{"compound": "an O vacancy near the interface of amorphous SiO2 on amorphous InGaZnO4 (model 2)", "system": "3.4 Å into the amorphous InGaZnO4 from interface 2", "method": "HISS", "remark": "one site in one model; a metastable level in HSE06; the glass itself may hold the carrier; the same calculation in HSE06 missed its lab check", "(+1/0) charge transition level above the VBM of amorphous InGaZnO4 [eV]": 2.68}
{"compound": "near-interface Al_Ga plus F in an a-Al2O3/a-InGaZnO4 stack", "system": "0.4 Å deep in a-InGaZnO4, measured from interface 1", "method": "HISS", "remark": "one site in one model; a metastable level in HSE06; includes a wider rearrangement of the stack; the same calculation in HSE06 missed its lab check", "(0/-1) charge transition level above the VBM of amorphous InGaZnO4 [eV]": 1.13}